Computed values

1. CsCuC2 [P4/mmm], keeping the RbCuC2 lattice: HISS+SOC calculated bandgap 2.94 eV
2. SrAgO2 [P4/mmm]: MACE-MPA-0 (machine-learned potential) ΔH_f -1.60 eV atom⁻¹
3. CaLuS2 [R-3m]: DFT-r2SCAN ρλ figure of merit for basal-plane transport 14.56 10⁻¹⁶ Ω m², ρ_0 × λ (∥ c) 21.32 10⁻¹⁶ Ω m²
4. YPd2Ge2 [I4/mmm], under uniaxial strain of -0.5% in the [100] direction: DFT-HSE06 calculated bandgap 0.00 eV
5. PtS2 [P63mc], -0.8% (0001) biaxial strain: r2SCAN+D3(BJ) strain-induced change in total energy 1.795 meV atom⁻¹, average in-plane stress (tensile positive) -1.850 GPa
6. NbNi2Al [P4/mmm]: DFT-HSE06 electronic density of states near the Fermi level (within about 0.2 eV) 0.489 states/eV per atom, Fermi velocity averaged over the Fermi surface 5.451 10⁵ m/s, Hill-averaged shear modulus G_H 86.71 GPa, Young's modulus (Voigt–Reuss–Hill average) 226.1 GPa, elastic stiffness coefficient c11 274.6 GPa, elastic stiffness coefficient c12 149.3 GPa
7. Sc3NbO [Pm-3m]: DFT-r2SCAN ΔH_f -1.18 eV atom⁻¹
8. Ga2AlAsSb2 [P3m1], under uniaxial strain of +0.75% in the [0001] direction: PET-OMat-S (machine-learned potential) wavenumber of the lowest-lying optical phonon at the Brillouin zone centre (negative if imaginary) 42.97 cm-1
9. CaLu2SbN [P4/mmm], on the lattice of CaLa2SbN: DFT-r2SCAN ρ_0 × λ (∥ c) 9.555 10⁻¹⁶ Ω m²
10. Hf2ZnCd [P4/mmm]: DFT-r2SCAN ρ_0 × λ (∥ c) 20.30 10⁻¹⁶ Ω m²
11. NbRuNiAl [I-4m2]: DFT-r2SCAN length of lattice vector a 4.020 Å, length of lattice vector c 6.928 Å, volumetric mass density 8.294 g/cm³, mean nearest-neighbor separation 2.653 Å, distance from nickel to the closest atom in its first coordination shell 2.653 Å, maximum first-shell bond length around nickel 2.843 Å
12. CdZnGeSe4 [I-4]: DFT-PBEsol ΔH_f -0.44 eV atom⁻¹
13. Ba2Cd2In [Immm]: DFT-r2SCAN λ_e-ph 0.932, electronic mean free path ℓ at 300 K 2.329 nm
14. CsZnTlF4 [I4mm]: DSH calculated lowest direct band-gap energy E_dir 7.603 eV
15. TaZrVN3 [P-6], keeping the TaNbVN3 lattice: DFT-PBEsol ρ_0 × λ (∥ c) 12.51 10⁻¹⁶ Ω m²
16. Sc4As3S [Cmmm]: DFT-HSE06 ΔH_f -1.74 eV atom⁻¹